First-principles data

With r2SCAN, we obtain for ordered Na0.5Li0.5Mg2InSe4 (Pm) a density of 3.772 g/cm³, a mean distance to the nearest neighbour of 2.561 Å, a lattice constant a of 7.383 Å, a lattice constant b of 8.483 Å, a lattice constant c of 7.397 Å and a β of the conventional cell of 110.0 °.
With rev-vdW-DF2, we obtain for MnFe3Se4F4 (P3m1) a density of 5.272 g/cm³, a mean distance to the nearest neighbour of 2.210 Å, a lattice constant a of 6.391 Å, a lattice constant c of 5.470 Å, a mean distance from Mn to its 3 nearest neighbours of 2.072 Å and a mean distance from Fe to its 3 nearest neighbours of 2.155 Å.